Ga2TeSe, sheet by r2SCAN+rVV10 (remark: doubtful) => electron affinity 4.06 eV
PdNiGe2 in Pmc21 by DFT-PBE => density of states within about 0.4 eV of the Fermi level 0.285 states/eV per atom
InGaS2, freestanding sheet, two layers, parallel, S over In by PBE+D3(BJ) (remark: doubtful) => ionization energy 6.32 eV
HfZrMo2N4 in P-6m2, 1 + 1 superlattice by PET-MAD-S 1.6 (machine-learned potential) => shear modulus (Hill average) 151.0 GPa, Young's modulus (Hill average) 369.4 GPa, elastic constant C11 428.0 GPa, elastic constant C12 144.3 GPa, elastic constant C13 92.08 GPa, elastic constant C33 488.9 GPa
TiZrN2 in C2/m by DFT-r2SCAN => formation energy -1.89 eV per atom
Nb2Mo2W2IrPt in P1, 2 + 2 superlattice by DFT (LDA) => computed band gap 0.00 eV
Cd3HgSeSTe2 in P3m1, 2 + 2 superlattice by DFT-PBE (remark: doubtful: it includes the strain energy of another functional's geometry) => formation energy -0.41 eV per atom
NbWAlC in P63mc by DFT-r2SCAN => density of states within about 0.4 eV of the Fermi level 0.398 states/eV per atom
VTe2, sheet, two layers, parallel, Te over a hollow by rev-vdW-DF2 => magnetic moment 0.30 μB per atom
TaSiC2 in P63mc by DFT-PBEsol => formation energy 0.10 eV per atom
InGaSeTe, freestanding sheet by DFT (LDA) (remark: doubtful) => electron affinity 4.32 eV
Ag2Cu2NiPdSn2 in Pm, 2 + 2 superlattice by DFT-PBEsol => density of states within about 0.4 eV of the Fermi level 0.408 states/eV per atom
In3AlP2Sb2 in Pmm2 by PET-OMAD-S (machine-learned potential) => shear modulus (Hill average) 23.49 GPa, Young's modulus (Hill average) 61.60 GPa, highest zone-centre vibration of the computed cell 351.9 cm⁻¹
SnSe2, freestanding sheet, two layers, parallel, Se over Sn by HSE06@PBE => ionization energy 6.43 eV
K2ClI in R-3m by DFT (LDA) => formation energy -1.92 eV per atom
Ni2AgCuSn4 in P2/m by DFT-PBEsol => mean distance from Ni to its 8 nearest neighbours 2.602 Å
Li4Ag2BiSb in P-4m2, 2 + 2 superlattice by DFT-PBEsol => volume 18.3 Å³ per atom
GeSe, sheet, two layers, turned 180°, Ge over a hollow by HSE06@PBE => computed smallest direct gap 2.284 eV
PdPtGeSi in Pm, 1 + 1 superlattice by DFT-PBE => volume 16.0 Å³ per atom
NiAgCu2 in P4/mmm by DFT (LDA) (remark: doubtful) => density of states within about 0.4 eV of the Fermi level 0.566 states/eV per atom
In2TeSe, sheet, two layers, turned 180°, Se over Te by DFT-HSE06 => computed smallest direct gap 1.572 eV
V4C2AsP in P-6m2, 1 + 1 superlattice by PET-OMAD-S (machine-learned potential) => bulk modulus 210 GPa
HfZrV2Si2Ge2 in Pmm2, 2 + 2 superlattice by DFT-PBEsol => formation energy -0.37 eV per atom
hcp Pt in P63/mmc by DFT-PBEsol => density of states within about 0.4 eV of the Fermi level 1.543 states/eV per atom